Relaxed structures from a DFT study of interstitial H near the interface of Al2O3 on Ge(001)

They can include metastable forms and reference structures, such as a clean host or a free molecule. Learned potentials proposed many of the starting structures, and made any amorphous part.

A periodic cell (Al52Ge96H5O90, charge -1), relaxed in r2SCAN:
243
Lattice="11.3521 0 0 0 11.3521 0 0.9681 0.4424 29.8057" pbc="T T T"
O 8.489 8.689 0.084
Ge 2.06 2.017 0.417
Ge 5.017 10.572 0.447
Ge 7.495 1.406 0.708
Ge 4.936 4.677 0.728
Ge 10.604 4.85 0.769
Ge 1.099 6.501 0.809
Ge 7.376 7.342 0.838
Ge 9.853 9.635 0.864
H 5.986 5.829 1.197
Ge 3.332 0.372 1.841
Ge 0.31 2.981 1.915
Ge 6.086 2.946 1.998
Ge 3.09 5.711 1.976
Ge 5.834 8.796 1.996
Ge 8.868 5.855 2.127
Ge 0.263 8.449 2.066
Ge 8.799 11.381 2.186
Ge 1.774 10.138 3.2
Ge 10.287 1.545 3.401
Ge 7.427 4.394 3.449
Ge 4.445 7.266 3.353
Ge 4.637 1.607 3.476
Ge 1.756 4.282 3.463
Ge 7.336 10.002 3.545
Ge 10.207 7.235 3.632
Ge 0.376 0.13 4.777
Ge 8.852 2.965 4.846
Ge 5.95 5.858 4.779
Ge 3.091 8.709 4.777
Ge 5.984 0.144 4.9
Ge 3.177 2.948 4.907
Ge 0.333 5.745 4.875
Ge 8.78 8.652 4.978
Ge 1.71 7.252 6.242
Ge 1.75 1.519 6.289
Ge 7.421 1.561 6.288
Ge 4.575 4.433 6.257
Ge 10.26 4.363 6.29
Ge 7.355 7.2 6.309
Ge 4.533 10.07 6.253
Ge 10.264 10.108 6.258
Ge 8.848 0.153 7.7
Ge 0.314 2.951 7.694
Ge 5.984 2.995 7.677
Ge 3.144 5.839 7.666
Ge 8.819 5.784 7.684
Ge 0.281 8.645 7.675
Ge 5.948 8.659 7.683
Ge 3.154 11.461 7.706
Ge 4.571 1.554 9.109
Ge 10.249 1.564 9.129
Ge 1.727 4.4 9.098
Ge 7.418 4.377 9.104
Ge 4.544 7.246 9.098
Ge 10.215 7.222 9.117
Ge 1.709 10.053 9.085
Ge 7.395 10.073 9.098
Ge 6.016 0.164 10.543
Ge 3.106 2.94 10.521
Ge 8.813 2.963 10.54
Ge 5.995 5.826 10.463
Ge 11.657 5.811 10.54
Ge 3.104 8.642 10.499
Ge 8.789 8.645 10.535
Ge 11.68 11.488 10.5
Ge 4.572 4.397 11.824
Ge 4.514 10.08 11.869
Ge 10.233 10.113 11.885
Ge 1.691 1.521 12.003
Ge 7.443 1.563 12.018
Ge 10.258 4.347 11.952
Ge 7.352 7.212 11.956
Ge 1.703 7.271 11.972
Ge 5.941 3.043 13.311
Ge 3.179 5.778 13.253
Ge 8.829 5.779 13.324
Ge 5.869 8.668 13.3
Ge 11.626 8.765 13.351
Ge 3.144 11.432 13.391
Ge 8.955 11.513 13.417
Ge 11.556 2.862 13.457
Ge 1.806 4.311 14.636
Ge 7.355 10.09 14.598
Ge 4.653 1.492 14.725
Ge 10.194 7.306 14.684
Ge 7.454 4.325 14.778
Ge 4.471 7.21 14.754
Ge 1.641 10.156 14.915
Ge 10.124 1.627 15.151
Ge 11.764 5.877 15.825
Ge 6.452 0.492 15.978
Ge 6.256 6.058 15.984
Ge 8.554 8.576 16.024
Ge 3.108 2.79 16.101
Ge 2.77 8.36 16.151
Ge 7.928 2.475 16.374
Ge 0.564 0.437 16.564
O 7.461 7.239 16.669
O 1.489 7.056 16.825
H 11.039 5.182 16.991
O 1.765 1.909 17.087
O 6.37 3.137 17.371
O 9.089 9.508 17.375
H 5.949 11.519 17.372
O 3.567 9.13 17.468
O 3.58 3.546 17.643
O 5.768 5.848 17.714
O 8.696 2.319 18.059
O 11.705 10.994 18.081
O 6.46 9.151 18.187
Al 5.24 4.223 18.394
Al 6.585 7.348 18.541
Al 1.83 3.143 18.57
Al 0.985 6.75 18.587
Al 4.769 9.174 18.688
O 1.681 5.081 18.801
Al 7.038 2.407 18.977
O 11.397 3.052 18.978
Al 8.338 9.368 18.982
O 5.765 1.269 19.209
O 1.257 8.32 19.189
O 10.739 6.198 19.321
O 8.129 7.572 19.375
Al 11.687 9.776 19.383
Al 9.854 2.209 19.54
O 5.045 7.675 19.572
O 6.592 3.948 19.724
O 4.353 4.769 19.824
O 10.051 9.158 19.826
O 4.44 10.392 19.925
Al 11.181 4.57 20.032
O 7.691 10.649 20.041
O 2.48 3.001 20.221
Al 6.007 11.289 20.217
O 8.092 1.881 20.348
Al 2.697 4.917 20.331
Al 9.775 7.429 20.318
O 10.247 0.685 20.552
O 9.752 3.729 20.683
O 1.342 10.692 20.694
Al 5.61 4.415 21.138
O 2.941 6.569 21.074
Al 3.08 10.471 21.09
O 1.046 4.96 21.274
Al 4.512 7.493 21.268
Al 8.522 11.653 21.356
Al 8.393 3.107 21.615
Al 11.602 0.435 21.657
O 5.638 6.118 21.689
O 11.151 7.373 21.71
O 8.76 6.964 21.795
Al 2.708 2.386 21.875
Al 1.381 6.608 21.921
O 3.435 0.648 22.009
O 3.491 8.983 21.999
O 6.255 11.525 21.986
O 4.547 3.293 22.063
O 6.231 8.505 22.097
O 0.951 1.891 22.32
O 7.24 4.202 22.33
Al 7.059 6.969 22.271
O 8.8 1.656 22.576
O 8.484 10.324 22.675
Al 10.013 7.095 23.045
Al 4.893 0.592 23.059
Al 6.744 9.851 23.118
O 11.255 10.886 23.158
O 2.557 3.244 23.498
O 1.707 6.689 23.579
Al 4.278 3.448 23.822
Al 3.823 9.058 23.762
O 5.088 10.363 23.848
O 7.393 6.43 23.932
Al 9.745 10.242 23.978
Al 0.88 2.684 24.062
Al 7.091 4.577 24.096
O 10.359 5.775 24.207
O 9.974 8.446 24.166
O 4.811 1.813 24.31
Al 8.843 1.822 24.293
O 10.271 2.881 24.418
O 4.41 7.58 24.365
O 5.284 4.769 24.513
O 7.356 2.757 24.561
O 2.562 10.014 24.637
Al 1.024 10.919 24.578
Al 12.105 5.922 24.716
O 7.116 9.104 24.832
O 9.001 11.553 24.995
O 1.297 1.235 25.072
O 0.832 4.235 25.168
Al 9.917 4.391 25.379
Al 4.852 6.325 25.437
Al 7.627 7.45 25.362
O 11.176 10.064 25.577
O 8.137 4.708 25.662
Al 10.684 8.253 25.937
Al 5.16 1.45 26.057
O 11.988 6.997 26.111
O 6.561 11.704 26.173
Al 7.286 3.234 26.329
Al 6.405 9.95 26.283
O 6.31 6.867 26.432
O 9.02 7.631 26.408
Al 3.215 10.145 26.369
O 3.699 0.574 26.461
O 2.713 3.121 26.673
O 3.718 5.877 26.717
Al 8.372 11.659 26.738
Al 2.114 1.449 26.825
O 5.652 2.95 26.798
O 8.494 2.13 26.899
Al 0.878 3.835 26.95
O 4.852 9.584 26.94
O 10.413 4.044 27.037
O 2.723 8.508 26.965
O 1.663 10.953 27.223
Al 2.102 6.838 27.261
O 7.898 9.941 27.333
Al 11.238 10.559 27.444
O 11.899 2.166 27.5
O 9.957 11.728 27.588
Al 3.383 4.372 27.687
O 10.693 8.892 27.653
Al 10.112 2.269 27.768
O 1.68 5.13 27.834
Al 8.967 8.646 27.977
Al 6.378 6.789 28.23
Al 3.869 8.594 28.425
O 6.195 5.147 28.801
O 2.57 1.321 28.948
O 7.982 7.418 28.879
H 5.568 10.499 28.901
O 2.541 7.311 28.971
O 5.252 7.777 29.032
Al 2.108 11.004 29
H 10.973 5.031 29.208
O 3.753 3.813 29.349
O 11.744 10.752 29.308
O 9.587 2.599 29.432
O 3.289 9.9 29.453
O 7.315 0.75 29.693

A periodic cell (Al52Ge96H5O90, charge -1), relaxed in r2SCAN:
243
Lattice="11.3521 0 0 0 11.3521 0 0.9681 0.4424 29.8057" pbc="T T T"
O 8.446 8.679 0.046
H 7.088 4.458 0.262
Ge 4.95 10.639 0.437
Ge 4.174 4.268 0.463
Ge 7.5 1.427 0.63
Ge 1.971 1.874 0.636
Ge 10.553 4.89 0.76
Ge 1.029 6.548 0.838
Ge 7.38 7.376 0.818
Ge 9.785 9.678 0.871
Ge 6.369 3.483 1.268
Ge 5.741 8.775 1.924
Ge 3.389 0.4 2.022
Ge 0.201 3.007 1.952
Ge 2.951 5.702 2.069
Ge 0.195 8.498 2.091
Ge 8.665 0.044 2.215
Ge 8.846 5.899 2.168
Ge 1.745 10.148 3.221
Ge 4.403 7.245 3.343
Ge 10.201 1.524 3.413
Ge 4.793 1.828 3.414
Ge 7.305 4.413 3.357
Ge 1.654 4.242 3.543
Ge 7.218 9.97 3.549
Ge 10.175 7.269 3.662
Ge 0.318 0.122 4.791
Ge 8.705 2.936 4.793
Ge 5.865 5.822 4.779
Ge 3.024 8.678 4.78
Ge 5.854 0.15 4.872
Ge 3.132 2.868 4.898
Ge 0.249 5.735 4.918
Ge 8.702 8.655 4.985
Ge 1.675 1.517 6.309
Ge 7.331 1.513 6.278
Ge 10.129 4.338 6.266
Ge 4.474 4.402 6.257
Ge 1.653 7.232 6.264
Ge 7.284 7.178 6.303
Ge 4.467 10.049 6.254
Ge 10.195 10.105 6.266
Ge 8.787 0.153 7.708
Ge 11.566 2.943 7.685
Ge 5.916 2.978 7.666
Ge 3.087 5.825 7.686
Ge 8.742 5.77 7.691
Ge 5.881 8.64 7.684
Ge 11.574 8.64 7.68
Ge 3.082 11.441 7.707
Ge 4.51 1.537 9.105
Ge 10.186 1.555 9.145
Ge 1.65 4.386 9.093
Ge 7.348 4.356 9.108
Ge 4.492 7.231 9.114
Ge 10.158 7.207 9.116
Ge 1.651 10.041 9.1
Ge 7.338 10.056 9.095
Ge 3.044 2.928 10.514
Ge 8.756 2.956 10.549
Ge 5.944 5.812 10.475
Ge 11.606 5.805 10.547
Ge 3.056 8.634 10.51
Ge 8.741 8.636 10.537
Ge 5.965 11.506 10.542
Ge 11.628 11.483 10.513
Ge 4.517 4.382 11.827
Ge 4.473 10.072 11.879
Ge 10.188 10.101 11.896
Ge 1.648 1.513 12.014
Ge 7.395 1.551 12.025
Ge 10.21 4.339 11.957
Ge 7.311 7.202 11.961
Ge 1.661 7.261 11.982
Ge 5.9 3.038 13.313
Ge 3.142 5.771 13.264
Ge 8.793 5.774 13.332
Ge 5.838 8.664 13.309
Ge 11.594 8.761 13.363
Ge 3.112 11.431 13.402
Ge 8.912 11.502 13.427
Ge 11.521 2.863 13.468
Ge 7.321 10.08 14.622
Ge 4.631 1.488 14.733
Ge 1.775 4.308 14.654
Ge 10.168 7.295 14.691
Ge 7.425 4.312 14.782
Ge 4.453 7.197 14.761
Ge 1.622 10.148 14.929
Ge 10.108 1.609 15.158
Ge 11.743 5.879 15.848
Ge 6.43 0.494 15.996
Ge 6.246 6.053 15.999
Ge 8.544 8.57 16.035
Ge 3.098 2.791 16.108
Ge 2.771 8.36 16.163
Ge 7.938 2.463 16.377
Ge 0.564 0.436 16.578
O 7.459 7.228 16.69
O 1.479 7.062 16.838
H 11.025 5.193 17.023
O 1.771 1.903 17.103
O 6.389 3.141 17.389
O 9.111 9.487 17.383
H 5.91 11.521 17.384
O 3.591 9.115 17.477
O 3.585 3.544 17.654
O 5.765 5.849 17.732
O 8.721 2.327 18.067
O 11.713 10.998 18.099
O 6.489 9.15 18.204
Al 5.259 4.219 18.407
Al 1.861 3.144 18.584
Al 1.005 6.763 18.602
Al 6.608 7.343 18.556
Al 4.795 9.174 18.697
O 1.703 5.093 18.827
Al 7.073 2.423 18.991
O 11.431 3.061 18.989
Al 8.363 9.364 18.993
O 5.795 1.297 19.239
O 1.289 8.329 19.21
O 10.768 6.208 19.344
O 8.15 7.571 19.404
Al 11.714 9.784 19.401
Al 9.889 2.218 19.543
O 5.071 7.68 19.593
O 6.633 3.967 19.734
O 4.382 4.761 19.845
O 10.078 9.16 19.844
O 4.478 10.407 19.924
Al 11.225 4.58 20.045
O 7.729 10.661 20.042
O 2.508 3.008 20.24
Al 6.047 11.3 20.22
Al 2.727 4.928 20.349
Al 9.805 7.433 20.341
O 8.131 1.892 20.361
O 10.29 0.694 20.561
O 9.795 3.739 20.692
O 1.38 10.709 20.705
Al 5.652 4.42 21.147
O 2.985 6.574 21.104
Al 3.12 10.491 21.089
O 1.082 4.971 21.299
Al 4.553 7.503 21.294
Al 8.564 11.663 21.358
Al 8.443 3.115 21.625
Al 11.641 0.449 21.673
O 5.682 6.121 21.704
O 11.195 7.384 21.733
O 8.809 6.953 21.825
Al 2.75 2.389 21.887
Al 1.424 6.62 21.944
O 3.486 0.66 22.023
O 3.532 9.01 22.001
O 6.312 11.541 21.991
O 4.611 3.276 22.076
O 6.286 8.513 22.1
O 0.999 1.896 22.349
O 7.294 4.208 22.345
Al 7.104 6.972 22.282
O 8.873 1.666 22.582
O 8.535 10.327 22.675
Al 4.953 0.62 23.064
Al 10.07 7.08 23.071
Al 6.794 9.861 23.117
O 11.307 10.891 23.178
O 2.614 3.257 23.507
O 1.75 6.713 23.605
Al 4.334 3.45 23.826
Al 3.876 9.099 23.757
O 5.147 10.39 23.852
O 7.429 6.429 23.952
Al 9.794 10.231 23.976
Al 0.947 2.691 24.093
Al 7.153 4.579 24.107
O 10.44 5.765 24.243
O 10.013 8.437 24.188
O 4.864 1.824 24.341
Al 8.926 1.822 24.296
O 4.482 7.602 24.281
O 10.352 2.884 24.459
O 5.342 4.767 24.515
O 7.428 2.749 24.561
Al 1.079 10.922 24.596
O 2.622 10.025 24.664
Al 0.839 5.914 24.753
O 7.157 9.112 24.837
O 9.059 11.548 24.993
O 1.385 1.238 25.088
O 0.946 4.234 25.225
Al 9.997 4.395 25.426
Al 4.873 6.35 25.365
Al 7.641 7.456 25.374
O 11.255 10.032 25.592
O 8.205 4.698 25.681
Al 10.719 8.224 25.952
Al 5.217 1.465 26.089
O 12.035 6.972 26.162
O 6.622 11.722 26.188
Al 7.372 3.208 26.312
Al 6.444 9.967 26.283
O 6.299 6.882 26.432
O 9.042 7.592 26.414
Al 3.259 10.154 26.399
O 3.765 0.584 26.511
O 3.663 5.921 26.559
Al 8.438 11.649 26.738
Al 2.198 1.47 26.835
O 5.747 2.961 26.838
O 2.875 3.136 26.777
O 8.58 2.129 26.911
O 4.891 9.588 26.924
Al 1.018 3.865 27.02
O 2.741 8.539 27.033
O 10.52 4.059 27.078
Al 2.164 6.84 27.288
O 7.937 9.928 27.33
O 1.711 10.971 27.257
Al 11.288 10.517 27.441
O 12.006 2.182 27.489
O 10.041 11.718 27.537
Al 10.225 2.244 27.747
Al 3.628 4.452 27.693
O 10.695 8.864 27.659
O 1.849 5.119 27.948
Al 8.961 8.595 27.969
Al 6.242 6.837 28.228
Al 3.856 8.634 28.51
O 5.387 5.279 28.571
O 7.924 7.329 28.876
H 5.472 10.646 28.871
O 2.614 7.299 29.021
Al 2.091 11.008 29.042
O 2.557 1.318 29.058
O 5.308 7.94 29.109
H 10.925 5.056 29.196
O 11.728 10.721 29.314
O 9.77 2.441 29.436
O 3.835 3.647 29.517
O 3.27 9.921 29.532
O 7.305 0.752 29.664

A periodic cell (Al52Ge96H5O90, charge -1), relaxed in r2SCAN:
243
Lattice="11.3521 0 0 0 11.3521 0 0.9681 0.4424 29.8057" pbc="T T T"
O 8.419 8.772 0.047
Ge 5.055 10.558 0.436
Ge 2.065 1.949 0.521
Ge 4.409 4.275 0.463
Ge 7.483 1.431 0.695
Ge 10.606 4.882 0.755
Ge 1.075 6.557 0.821
Ge 9.769 9.645 0.793
Ge 7.101 7.019 0.88
H 6.037 5.849 1.124
Ge 3.363 0.305 1.883
Ge 0.312 3.033 1.926
Ge 5.998 2.973 1.909
Ge 3.088 5.77 1.958
Ge 0.188 8.493 2.036
Ge 5.919 8.803 1.964
Ge 8.868 5.873 2.109
Ge 8.799 0.053 2.162
Ge 1.737 10.119 3.2
Ge 4.477 7.31 3.321
Ge 10.282 1.556 3.383
Ge 7.383 4.407 3.383
Ge 4.644 1.613 3.475
Ge 1.773 4.324 3.46
Ge 7.357 10.024 3.537
Ge 10.196 7.242 3.621
Ge 0.366 0.142 4.769
Ge 8.809 2.968 4.801
Ge 5.941 5.87 4.754
Ge 3.071 8.694 4.761
Ge 5.987 0.146 4.894
Ge 3.175 2.958 4.896
Ge 0.323 5.76 4.869
Ge 8.78 8.66 4.972
Ge 4.575 4.444 6.243
Ge 1.702 7.253 6.244
Ge 4.517 10.071 6.23
Ge 1.741 1.532 6.277
Ge 7.419 1.563 6.281
Ge 10.228 4.368 6.255
Ge 7.346 7.209 6.294
Ge 10.261 10.115 6.254
Ge 3.147 0.117 7.691
Ge 8.846 0.16 7.696
Ge 0.292 2.963 7.671
Ge 5.983 3.005 7.665
Ge 3.142 5.842 7.661
Ge 8.811 5.794 7.67
Ge 0.28 8.656 7.673
Ge 5.938 8.668 7.669
Ge 4.568 1.562 9.096
Ge 10.246 1.573 9.123
Ge 1.715 4.406 9.084
Ge 7.416 4.386 9.097
Ge 10.209 7.229 9.108
Ge 4.541 7.254 9.092
Ge 1.709 10.065 9.081
Ge 7.388 10.079 9.088
Ge 6.013 0.173 10.535
Ge 3.099 2.947 10.508
Ge 8.812 2.974 10.534
Ge 5.995 5.836 10.457
Ge 11.654 5.821 10.533
Ge 3.105 8.652 10.494
Ge 8.785 8.653 10.528
Ge 11.679 11.5 10.496
Ge 4.568 4.405 11.815
Ge 10.257 4.357 11.949
Ge 4.515 10.09 11.867
Ge 10.232 10.123 11.881
Ge 1.691 1.531 12.001
Ge 7.441 1.572 12.012
Ge 7.352 7.221 11.954
Ge 1.703 7.281 11.966
Ge 3.18 5.788 13.25
Ge 5.94 3.055 13.305
Ge 8.831 5.789 13.324
Ge 5.872 8.68 13.3
Ge 11.627 8.776 13.348
Ge 3.146 11.443 13.39
Ge 8.954 11.523 13.414
Ge 11.558 2.874 13.457
Ge 1.809 4.323 14.637
Ge 7.358 10.101 14.602
Ge 4.656 1.505 14.723
Ge 10.197 7.317 14.684
Ge 7.456 4.334 14.777
Ge 4.476 7.219 14.753
Ge 1.645 10.165 14.916
Ge 10.128 1.636 15.151
Ge 11.768 5.89 15.829
Ge 6.454 0.504 15.98
Ge 6.263 6.071 15.988
Ge 8.561 8.588 16.028
Ge 3.114 2.803 16.103
Ge 2.777 8.37 16.154
Ge 7.936 2.485 16.378
Ge 0.571 0.448 16.568
O 7.471 7.249 16.674
O 1.494 7.068 16.83
H 11.044 5.196 16.996
O 1.773 1.921 17.091
O 6.383 3.151 17.378
O 9.102 9.513 17.381
H 5.944 11.53 17.372
O 3.581 9.133 17.47
O 3.589 3.559 17.646
O 5.776 5.862 17.719
O 8.708 2.33 18.065
O 11.715 11.005 18.086
O 6.474 9.16 18.196
Al 5.251 4.235 18.398
Al 1.842 3.155 18.574
Al 0.995 6.764 18.594
Al 6.598 7.357 18.55
Al 4.781 9.182 18.693
O 1.692 5.095 18.811
Al 7.053 2.422 18.985
O 11.411 3.064 18.985
Al 8.354 9.377 18.991
O 5.782 1.283 19.212
O 1.273 8.333 19.196
O 10.753 6.211 19.333
O 8.142 7.582 19.388
Al 11.7 9.788 19.389
Al 9.867 2.22 19.547
O 5.057 7.686 19.583
O 6.607 3.965 19.729
O 4.367 4.782 19.83
O 10.066 9.167 19.835
O 4.455 10.406 19.924
Al 11.198 4.582 20.04
O 7.708 10.661 20.046
O 2.493 3.013 20.226
Al 6.025 11.301 20.216
Al 2.712 4.93 20.34
Al 9.789 7.439 20.334
O 8.105 1.896 20.358
O 10.257 0.697 20.561
O 9.769 3.741 20.691
O 1.354 10.707 20.699
Al 5.627 4.43 21.142
O 2.958 6.577 21.095
Al 3.094 10.487 21.087
O 1.061 4.969 21.286
Al 4.529 7.505 21.281
Al 8.529 11.666 21.369
Al 8.412 3.12 21.625
Al 11.61 0.443 21.667
O 5.658 6.13 21.7
O 11.166 7.381 21.727
O 8.777 6.971 21.812
Al 2.718 2.394 21.877
Al 1.396 6.616 21.938
O 3.452 0.662 22.009
O 3.505 9 21.997
O 6.278 11.546 21.985
O 4.568 3.301 22.063
O 6.25 8.517 22.108
O 0.962 1.9 22.328
O 7.262 4.217 22.342
Al 7.077 6.981 22.288
O 8.818 1.671 22.588
O 8.498 10.336 22.689
Al 4.914 0.61 23.054
Al 10.031 7.099 23.065
Al 6.762 9.861 23.133
O 11.265 10.889 23.166
O 2.576 3.253 23.499
O 1.714 6.702 23.599
Al 4.299 3.46 23.816
Al 3.84 9.079 23.756
O 5.104 10.382 23.845
O 7.414 6.446 23.953
Al 9.757 10.243 23.999
Al 0.897 2.696 24.067
Al 7.114 4.592 24.107
O 10.381 5.775 24.23
O 9.981 8.445 24.19
O 4.83 1.827 24.312
Al 8.862 1.834 24.306
O 4.427 7.594 24.336
O 10.291 2.896 24.441
O 5.305 4.779 24.512
O 7.371 2.768 24.575
O 2.577 10.02 24.64
Al 1.034 10.915 24.581
Al 12.125 5.923 24.739
O 7.131 9.123 24.846
O 9.016 11.566 25.008
O 1.314 1.237 25.065
O 0.88 4.238 25.192
Al 9.93 4.402 25.408
Al 4.88 6.349 25.411
Al 7.657 7.474 25.387
O 11.192 10.064 25.589
O 8.151 4.715 25.685
Al 10.689 8.248 25.98
Al 5.17 1.457 26.056
O 12.004 6.973 26.154
O 6.575 11.723 26.187
Al 7.294 3.241 26.338
Al 6.431 9.964 26.306
O 6.314 6.888 26.427
O 9.034 7.649 26.448
Al 3.234 10.144 26.372
O 3.716 0.574 26.457
O 2.771 3.098 26.677
O 3.743 5.879 26.682
Al 2.126 1.442 26.788
O 5.644 2.971 26.809
Al 8.391 11.669 26.755
O 8.507 2.148 26.917
O 4.869 9.596 26.946
Al 0.923 3.842 26.975
O 2.748 8.502 26.962
O 10.455 4.058 27.058
O 1.686 10.966 27.226
Al 2.136 6.827 27.276
O 7.917 9.957 27.35
O 11.937 2.171 27.501
Al 11.256 10.564 27.457
Al 3.494 4.352 27.627
O 9.985 11.75 27.581
O 10.722 8.898 27.677
Al 10.14 2.276 27.775
O 1.786 5.087 27.882
Al 8.987 8.677 28.08
Al 6.357 6.801 28.225
Al 3.872 8.611 28.435
O 6.052 5.145 28.714
O 7.966 7.375 28.853
H 5.556 10.519 28.895
O 2.602 1.35 28.985
O 2.551 7.322 28.978
O 5.25 7.795 29.045
Al 2.115 11.031 29.006
H 10.991 5.047 29.189
O 11.756 10.794 29.306
O 9.606 2.609 29.435
O 3.934 3.757 29.391
O 3.291 9.919 29.453
O 7.302 0.785 29.662
